IrNiNaO4 in Imma; r2SCAN+U; nearest-neighbour bond length d(Ir–O) 1.92 angstrom; nearest-neighbour bond length d(Ni–O) 2.04 angstrom; nearest-neighbour bond length d(Na–O) 2.19 angstrom
PdMgCa2 in P4/mmm; DFT-r2SCAN; nearest-neighbour bond length d(Ca–Pd) 3.05 angstrom; nearest-neighbour bond length d(Ca–Mg) 3.49 angstrom
Ag3PtBa6 in P21/c; DFT-r2SCAN; nearest-neighbour bond length d(Ba–Pt) 3.09 angstrom; nearest-neighbour bond length d(Ba–Ag) 3.29 angstrom
KAg2SnCl8 in P-1; r2SCAN+rVV10; nearest-neighbour bond length d(Ag–Cl) 2.41 angstrom; nearest-neighbour bond length d(Sn–Cl) 2.43 angstrom; nearest-neighbour bond length d(K–Cl) 3.07 angstrom
CuNbO3Cl in P-1; DFT-r2SCAN; nearest-neighbour bond length d(Nb–O) 1.77 angstrom; nearest-neighbour bond length d(Cu–O) 1.90 angstrom; nearest-neighbour bond length d(Cu–Cl) 2.27 angstrom
ZnCoZr3 in C2/m; DFT-r2SCAN; minimum Co–Co interatomic distance 2.44 angstrom; minimum Zn–Zn interatomic distance 2.45 angstrom; nearest-neighbour bond length d(Zr–Co) 2.46 angstrom
Pt5Rh6Fe in Immm; DFT-r2SCAN; nearest-neighbour bond length d(Rh–Pt) 2.65 angstrom; nearest-neighbour bond length d(Fe–Rh) 2.67 angstrom; minimum Pt–Pt interatomic distance 2.70 angstrom
TiNb15 in Pm-3m; DFT-r2SCAN; minimum Nb–Nb interatomic distance 2.85 angstrom; nearest-neighbour bond length d(Ti–Nb) 2.87 angstrom